DFT results

At the r2SCAN meta-GGA level, Y3Sc2InSb6 (P3m1) shows an elastic constant C33 of 98.20 GPa, an elastic constant C44 of 32.28 GPa, a Poisson's ratio (Hill average) of 0.291, a longitudinal speed of sound in a polycrystal of 4.202 km/s, a transverse speed of sound in a polycrystal of 2.281 km/s and an elastic Debye temperature of 248.9 K. At the HSE06@PBE level, ordered In₁.₅Ga₀.₅S₃ (R3, #146) (+1.5% strain applied along the [112̄0] axis) (remark: doubtful: the step to a band edge, which was taken from another method's bands, may not hold here) shows a theoretical smallest direct gap of 1.139 eV.